Calculated properties

Crystal & Symmetry & Case & Functional & Remark & Substitution energy [eV] \\
\hline
FeGa & R$\bar{3}$m & silicon at the gallium position (Si$_\text{Ga}$) (site 1 of 3), 1/13 substitution & PBEsol & - & -1.09 \\
Sr3Ga3Si2SbO14 & P321 & Cd substituting for Ga, 1 in 6 & PBEsol & - & 4.43 \\
Ru$_3$Sn$_7$ & Im$\bar{3}$m & cadmium at the tin position (Cd$_\text{Sn}$) (4-fold site), 1/28 substitution & r2SCAN & doubtful & 0.75 \\
Cu$_3$SbS$_4$ & Pmn2$_1$ & zinc at the copper position (Zn$_\text{Cu}$) (site 1 of 2), 1/12 substitution & optPBE-vdW & doubtful: it includes the strain energy of another functional's geometry & -0.71 \\
Cs3RbK2Sb2 (cesium rubidium potassium antimonide) & P3m1, No. 156 & Ca at the K position (Ca_K) (site 1 of 2), 1 in 8 & r2SCAN & - & -0.04 \\
Zr$_2$Pt$_2$SSe$_7$ & P3m1 & antimony at the selenium position (Sb$_\text{Se}$) (site 3 of 7), 1/21 substitution & rVV10 & - & 2.23 \\
calcium metastannate (CaSnO$_3$) & R$\bar{3}$ & ruthenium at the tin position (Ru$_\text{Sn}$), 1/8 substitution & HSE06 & - & 2.24 \\
Pd$_2$P & Fm$\bar{3}$m & platinum at the palladium position (Pt$_\text{Pd}$), 1/16 substitution & optB88-vdW & doubtful: it includes the strain energy of another functional's geometry & 0.12 \\
As$_8$Se$_3$ & R$\bar{3}$m & sulfur at the selenium position (S$_\text{Se}$) (6-fold site), 1/12 substitution & r2SCAN+D3(BJ) & - & -0.12 \\
As$_2$SSe$_2$ & C2/m & tellurium at the selenium position (Te$_\text{Se}$) (3-fold site), 1/12 substitution & MACE-MPA-0 (machine-learned potential) & doubtful: it includes the strain energy of another functional's geometry & 0.26 \\
Be$_2$Sn$_2$P$_3$As & C2 & lead at the tin position (Pb$_\text{Sn}$), 1/12 substitution & HSE06 & - & 0.84 \\
Zn$_4$SnGeO$_8$ & I$\bar{4}$m2 & aluminum at the zinc position (Al$_\text{Zn}$), 1/8 substitution & HSE06 & doubtful: it includes the strain energy of another functional's geometry & -2.42 \\